DFT results

Crystal, Space group, Theory, Conduction-band effective mass [mₑ]
In2Ga2AlN5, R3m, r²SCAN, 0.12
Ga4BP5, I-4m2, PBEsol, 0.32
CsKSe, F-43m, r²SCAN, 0.35
InGa2B2P5, R3m, HSE06, 0.32